Calculated properties

- full-Heusler TiFe2Si (110) surface, 8.0-Å-thick slab: r2SCAN+rVV10 workfunction 4.4 eV
- SrAl2H2 (space group P-3m1, No. 164): vdW-DF-C09 (remark: doubtful: it includes the strain energy of another functional's geometry) E_form -0.4 eV per atom